DFT results

AgGaMg2Se4 [#31] was studied in PET-MAD-S 1.6 (machine-learned potential), where its compression modulus equals 50 GPa.

ScNi2Si2 [I4/mmm] was studied in PBE, where its lattice constant a equals 3.820 Å, its length of lattice vector c equals 9.596 Å, its density ρ equals 5.181 g/cm³, its avg. NN distance r_NN equals 2.409 Å and its min. internuclear distance equals 2.276 Å. Experiment gives it a = 3.806, c = 9.579 Å (tetragonal).

C2HfZr [#166] was studied in PBEsol (remark: doubtful: the k-mesh, or the interpolation on it, may be too coarse), where its near-Fermi-level density of states (DOS, window half-width ≈ 0.4 eV) equals 0.101 states/eV per atom.

AlN3Nb2 [#12] was studied in PBE, where its near-Fermi-level density of states (DOS, window half-width ≈ 0.4 eV) equals 0.323 states/eV per atom.